Simulation summary

[HSE06-D3(BJ)//r2SCAN+rVV10] otherwise H-terminated Si(001)-(2×1), reaction SiHCl3(g) → SiCl3* + H* (dissociative adsorption; SiCl3 goes to the Si atom and H to the Ge atom) at the two atoms of one dimer (bare Si and bare Ge), periodic surface cell, 2.36 nm² (remark: not checked against measurements): pre-reaction adsorption energy, negative when bound = -0.54 eV, reaction energy relative to the separated reactants = -2.39 eV
[ωB97M-V//r2SCAN+rVV10 with a CCSD(T) cluster correction] dimer-reconstructed Si(100)-(2×1) surface with each dimer atom capped by one H, etch step (*Si)2(*SiH)SiH + HF(g) → (*Si)2(*SiH)SiF + H2(g) (HF replacing H), 1.18 nm^2 surface supercell (remark: not checked against measurements): binding energy of the reactant on the surface before reaction (negative if bound) = -0.19 eV, ΔEr from isolated reactants to desorbed products = -0.91 eV, ΔE from separated reactants to adsorbed products, prior to desorption = -0.98 eV, desorption energy (E_des) of the gas-phase product = 0.06 eV
[rev-vdW-DF2//r2SCAN+rVV10] α-cristobalite SiO2(101) with 4.9 single silanols per nm², reaction O-H* + HfCp(NMe2)3 → O-Hf(NMe2)3* + CpH (first ligand exchange), 1.63 nm² cell (remark: not checked against measurements): pre-reaction adsorption energy, negative when bound = -0.94 eV, overall reaction energy at the best site found, separated reactants to separated products = -0.94 eV
[HSE06-D3(BJ)//r2SCAN+rVV10] amorphous Si3N4 with 4.3 F and 4.3 NH per nm², etch step (*N)3SiF + HCl(g) → (*N)2SiClF + *NH (HCl breaking the Si-N back bond), at the Si that starts bonded to F at 1.58, N at 1.73, N at 1.77 and N at 1.80 Å, whose 1.77 Å bond breaks, 1.16 nm² cell (remark: not checked against measurements; one patch of a glass that a learned potential made; one site of one small amorphous model; the surface is metastable, as it has a lower form): initial-state adsorption energy Ead (negative for binding) = -0.42 eV, relative energy of the product at the best site found (separated reactants as zero) = -1.43 eV
[r2SCAN+rVV10] F-terminated m-HfO2(-111) (18.3 F nm⁻²), ligand transfer F* + Hacac → acac* + HF, which hands acac to a top Hf atom (originally bonded to 5 F and 3 O), 1.31 nm^2 surface supercell (remark: not checked against measurements; the starting site has a lower form; the surface is metastable, as it has a lower form): binding energy of the reactant on the surface before reaction (negative if bound) = -1.44 eV, ΔEr from isolated reactants to desorbed products = -0.54 eV
[ωB97M-V//r2SCAN+rVV10] Ge(111) whose outermost Ge atoms each hold one H, reaction Ge-H* + SiMe3(NMe2) → Ge-SiMe3* + HNMe2 (ligand exchange on a hydrogen-ended surface), periodic surface cell, 1.25 nm² (remark: not checked against measurements): pre-reaction adsorption energy, negative when bound = -0.47 eV, reaction energy after desorption of the gaseous product, relative to the separated reactants = -0.05 eV, energy of the adsorbed products relative to the separated reactants, before desorption = -0.42 eV, E_des of the gaseous product = 0.37 eV
[HSE06-D3(BJ)//r2SCAN+rVV10] H-precovered 4H-SiC(0001) surface with bilayer steps, bare only where the reaction needs open sites, reaction SiHCl3(g) → SiCl3* + H* (dissociative adsorption) at two neighbouring atoms of a step's edge (bare C and bare C), periodic surface cell, 2.62 nm² (remark: not checked against measurements): pre-reaction adsorption energy, negative when bound = -0.53 eV, reaction energy relative to the separated reactants = -3.77 eV